DFT results

compound	symmetry	system	method	remark	result
zircon (ZrSiO4)	-	phosphorus at the silicon position complexed with yttrium at the zirconium position, charge-state-specific ground-state geometry	hybrid DFT (HSE06)	the supercell may bias an open shell's anisotropy; not checked against measurements	ΔEf (q = +1, EF = E_VBM) at a hydrostatic volume change ΔV/V0 = -1.5% 150 meV; ΔEf (q = +1, EF = E_VBM) at a hydrostatic volume change ΔV/V0 = +1.5% -161 meV; ΔE_form (-2% biaxial strain, (001) plane, q = +1, EF at VBM) 359 meV; ΔE_form (+2% biaxial strain, (001) plane, q = +1, EF at VBM) -398 meV; change in defect formation energy at -1% strain under uniaxial stress along [100] for charge state +1, most favorable orientation, Fermi level at the VBM 80 meV; change in defect formation energy at +1% strain under uniaxial stress along [100] for charge state +1, most favorable orientation, Fermi level at the VBM -118 meV
quartz (SiO2)	P3221, #154	carbon at the silicon position complexed with a silicon vacancy defect, charge-state-specific ground-state geometry	hybrid DFT (HSE06)	depends on the cell's size; not checked against measurements	ΔEf (q = 0) at a hydrostatic volume change ΔV/V0 = -1.5% -129 meV; ΔEf (q = 0) at a hydrostatic volume change ΔV/V0 = +1.5% 141 meV; change in defect formation energy at -2% biaxial strain in the (001) plane for charge state 0 -52 meV; change in defect formation energy at -1% strain under uniaxial stress along [100] for charge state 0, most favorable orientation -149 meV; change in defect formation energy at +1% strain under uniaxial stress along [100] for charge state 0, most favorable orientation -75 meV
4H-SiC	P63mc	N on C's site next to P on C's site, in its lowest form at each charge	hybrid DFT (HSE06)	the pair may not be bound; not checked against measurements	ΔEf (q = +2, EF = E_VBM) at a hydrostatic volume change ΔV/V0 = -1.5% 197 meV; ΔEf (q = +2, EF = E_VBM) at a hydrostatic volume change ΔV/V0 = +1.5% -190 meV; ΔE_form (-2% biaxial strain, (001) plane, q = +2, EF at VBM) 658 meV; ΔE_form (+2% biaxial strain, (001) plane, q = +2, EF at VBM) -285 meV; change in defect formation energy at -1% strain under uniaxial stress along [100] for charge state +2, most favorable orientation, Fermi level at the VBM 231 meV; change in defect formation energy at +1% strain under uniaxial stress along [100] for charge state +2, most favorable orientation, Fermi level at the VBM -24 meV
cassiterite (SnO2)	-	molybdenum at the tin position, charge-state-specific ground-state geometry	hybrid DFT (HSE06)	not checked against measurements	ΔEf (q = +2, EF = E_VBM) at a hydrostatic volume change ΔV/V0 = -1.5% -83 meV; ΔEf (q = +2, EF = E_VBM) at a hydrostatic volume change ΔV/V0 = +1.5% 76 meV; ΔE_form (-2% biaxial strain, (001) plane, q = +2, EF at VBM) -140 meV; ΔE_form (+2% biaxial strain, (001) plane, q = +2, EF at VBM) 64 meV; formation energy relative to the unstrained crystal at -1% strain under [100] uniaxial stress, charge +2, Fermi energy at the valence band edge -17 meV; formation energy relative to the unstrained crystal at +1% strain under [100] uniaxial stress, charge +2, Fermi energy at the valence band edge 7 meV
cubic Sc2O3	Ia-3	F on O's site next to Zr on Sc's site, in its lowest form at each charge	hybrid DFT (HSE06)	the supercell may bias an open shell's anisotropy; not checked against measurements	ΔEf (q = +1, EF = E_VBM) at a hydrostatic volume change ΔV/V0 = -1.5% 89 meV; ΔEf (q = +1, EF = E_VBM) at a hydrostatic volume change ΔV/V0 = +1.5% -88 meV; ΔEf at -2% biaxial strain in the (001) plane, lowest-energy defect orientation, q = +1, EF = E_VBM 190 meV; ΔEf at +2% biaxial strain in the (001) plane, lowest-energy defect orientation, q = +1, EF = E_VBM -56 meV; change in defect formation energy at -1% strain under uniaxial stress along [110] for charge state +1, most favorable orientation, Fermi level at the VBM 27 meV; change in defect formation energy at +1% strain under uniaxial stress along [110] for charge state +1, most favorable orientation, Fermi level at the VBM -21 meV
beta-Ga2O3	C2/m	Fe on Ga's site next to Zr on Ga's site, in its lowest form at each charge	hybrid DFT (HSE06)	the supercell may bias an open shell's anisotropy; not checked against measurements	ΔEf (q = +1, EF = E_VBM) at a hydrostatic volume change ΔV/V0 = -1.5% 172 meV; ΔEf (q = +1, EF = E_VBM) at a hydrostatic volume change ΔV/V0 = +1.5% -168 meV; ΔE_form (-2% biaxial strain, (001) plane, q = +1, EF at VBM) 316 meV; ΔE_form (+2% biaxial strain, (001) plane, q = +1, EF at VBM) -224 meV; formation energy relative to the unstrained crystal at -1% strain under [100] uniaxial stress, charge +1, Fermi energy at the valence band edge 32 meV; formation energy relative to the unstrained crystal at +1% strain under [100] uniaxial stress, charge +1, Fermi energy at the valence band edge -29 meV
cubic In2O3	-	germanium at the indium position complexed with nitrogen at the oxygen position, charge-state-specific ground-state geometry	hybrid DFT (HSE06)	not checked against measurements	ΔEf (q = 0) at a hydrostatic volume change ΔV/V0 = -1.5% -146 meV; ΔEf (q = 0) at a hydrostatic volume change ΔV/V0 = +1.5% 138 meV; formation energy shift for q = 0 under -2% in-plane biaxial strain on (001), energetically preferred orientation -200 meV; formation energy shift for q = 0 under +2% in-plane biaxial strain on (001), energetically preferred orientation 188 meV; change in defect formation energy at -1% strain under uniaxial stress along [110] for charge state 0, most favorable orientation -49 meV; change in defect formation energy at +1% strain under uniaxial stress along [110] for charge state 0, most favorable orientation 13 meV
C	Fd-3m	Mg on C's site next to interstitial H, in its lowest form at each charge	hybrid DFT (HSE06)	the spin is unsure	ΔEf (q = +1, EF = E_VBM) at a hydrostatic volume change ΔV/V0 = -1.5% 576 meV; ΔEf (q = +1, EF = E_VBM) at a hydrostatic volume change ΔV/V0 = +1.5% -566 meV; ΔEf at +2% biaxial strain in the (001) plane, lowest-energy defect orientation, q = +1, EF = E_VBM -1112 meV; change in defect formation energy at -1% strain under uniaxial stress along [110] for charge state +1, most favorable orientation, Fermi level at the VBM 338 meV; change in defect formation energy at +1% strain under uniaxial stress along [110] for charge state +1, most favorable orientation, Fermi level at the VBM -306 meV
HfZrO4	Pc, #7	nitrogen at the oxygen position complexed with tungsten at the hafnium position, atomically ordered alloy, global-minimum geometry for each charge state q	hybrid DFT (HSE06)	the supercell may bias an open shell's anisotropy; not checked against measurements	ΔEf (q = -1, EF = E_VBM) at a hydrostatic volume change ΔV/V0 = -1.5% 3 meV; ΔEf (q = -1, EF = E_VBM) at a hydrostatic volume change ΔV/V0 = +1.5% 4 meV; ΔE_form (-2% biaxial strain, (001) plane, q = -1, EF at VBM) -42 meV; ΔE_form (+2% biaxial strain, (001) plane, q = -1, EF at VBM) 35 meV; formation energy relative to the unstrained crystal at -1% strain under [100] uniaxial stress, charge -1, Fermi energy at the valence band edge -37 meV; formation energy relative to the unstrained crystal at +1% strain under [100] uniaxial stress, charge -1, Fermi energy at the valence band edge 34 meV
β-Si3N4	-	silicon antisite on the nitrogen site complexed with titanium at the silicon position, charge-state-specific ground-state geometry	hybrid DFT (HSE06)	the spin is unsure; the supercell may bias an open shell's anisotropy; not checked against measurements	ΔEf (q = +2, EF = E_VBM) at a hydrostatic volume change ΔV/V0 = -1.5% 65 meV; ΔEf (q = +2, EF = E_VBM) at a hydrostatic volume change ΔV/V0 = +1.5% -77 meV; ΔE_form (-2% biaxial strain, (001) plane, q = +2, EF at VBM) 280 meV; ΔE_form (+2% biaxial strain, (001) plane, q = +2, EF at VBM) -363 meV; change in defect formation energy at -1% strain under uniaxial stress along [100] for charge state +2, most favorable orientation, Fermi level at the VBM -63 meV; change in defect formation energy at +1% strain under uniaxial stress along [100] for charge state +2, most favorable orientation, Fermi level at the VBM -109 meV
θ-Al2O3	-	nitrogen at the oxygen position complexed with nitrogen at the oxygen position, charge-state-specific ground-state geometry	hybrid DFT (HSE06)	the pair may not be bound; not checked against measurements	ΔEf (q = -2, EF = E_VBM) at a hydrostatic volume change ΔV/V0 = -1.5% 150 meV; ΔEf (q = -2, EF = E_VBM) at a hydrostatic volume change ΔV/V0 = +1.5% -148 meV; ΔE_form (-2% biaxial strain, (001) plane, q = -2, EF at VBM) 347 meV; ΔE_form (+2% biaxial strain, (001) plane, q = -2, EF at VBM) -322 meV; formation energy relative to the unstrained crystal at -1% strain under [100] uniaxial stress, charge -2, Fermi energy at the valence band edge 53 meV; formation energy relative to the unstrained crystal at +1% strain under [100] uniaxial stress, charge -2, Fermi energy at the valence band edge -52 meV
wurtzite GaN	-	manganese at the gallium position complexed with tin at the gallium position, charge-state-specific ground-state geometry	hybrid DFT (HSE06)	a doubtful electronic state; not checked against measurements	ΔEf (q = +1, EF = E_VBM) at a hydrostatic volume change ΔV/V0 = -1.5% 149 meV; ΔEf (q = +1, EF = E_VBM) at a hydrostatic volume change ΔV/V0 = +1.5% -144 meV; ΔE_form (+2% biaxial strain, (001) plane, q = +1, EF at VBM) -330 meV; change in defect formation energy at -1% strain under uniaxial stress along [100] for charge state +1, most favorable orientation, Fermi level at the VBM 95 meV; change in defect formation energy at +1% strain under uniaxial stress along [100] for charge state +1, most favorable orientation, Fermi level at the VBM -67 meV